Task: estimate the DFT (r2SCAN) result for oxygen at an interstitial site near the junction of orthorhombic-phase Hf0.5Zr0.5O2(100) and amorphous SiO2 (distance to interface 1 = 4.8 Å, in a-SiO2, CN(Si) = 2 at q = 0, CN(Si) = 2 at q = -2) (remark: one site in one model; the defect moves or rebonds away from this site; its depth differs with its charge; the same calculation in HSE06 missed its lab check).
Answer: transition level above valence band of orthorhombic Hf0.5Zr0.5O2 (0/-2) 2.33 eV

Q: What does TASK give for an O vacancy near the interface of orthorhombic Hf0.5Zr0.5O2(100) on amorphous Al2O3 (5.1 Å into the amorphous Al2O3 from interface 2, at a site bonded to 3 Al) (remark: one site in one model; a metastable level in HSE06; a lower structure may be missing; the same calculation in HSE06 missed its lab check)?
A: The transition level above valence band of orthorhombic Hf0.5Zr0.5O2 (+2/+1) is 2.64 eV.